Calculated properties

Task: estimate the rev-vdW-DF2 result for W4SeS2Te5 (space group Cm).
Answer: volume per atom 23.3 A^3/atom

Task: estimate the DFT-r2SCAN result for the La2Pd2Sn (100) surface (space group P4/mbm) (7.8 Å thick film).
Answer: avg. NN distance rNN 2.870 Å, film thickness t from the outermost nuclear positions 6.329 Å and minimum nearest-neighbour distance 2.762 Å